Simulation summary

1. GeSSnTe in R3m, #160, neutral Ge_Sn, 28-atom cell: r2SCAN+rVV10 average outward relaxation of the first-neighbor shell around the defect -0.163 Å, maximum host-atom displacement 0.170 Å